## BiSbSe<sub>2</sub>Te, 2D slab, +2% uniaxial strain along the shortest lattice vector
GGA-PBEsol results
ionisation energy: 5.61 eV

## LaLuGeI<sub>2</sub>, 2D slab
GGA-PBE results
remark: doubtful
ionisation energy: 4.51 eV

## As2Te3, sheet, +4.8% biaxial strain in its plane
HSE06@PBE results
ionisation energy: 5.27 eV

## ordered GeSe<sub>0.5</sub>Te<sub>0.5</sub>, 2D slab
r²SCAN results
ionisation energy: 4.32 eV